Calculated properties

S on C's site near the interface of SiO2 on the polar faces of 4H-SiC, 1.2 Å into the 4H-SiC from interface 1, the Si face, (0001), of 4H-SiC against SiO2, at a site bonded to 4 Si | DFT-HSE06 (remark: one site in one model) | net spin moment, q = +2: 0.00 μB | shortest bond length of the S atom, to Si, charge state +2: 2.194 Å | q_IAO(S), charge state +2: -0.12 e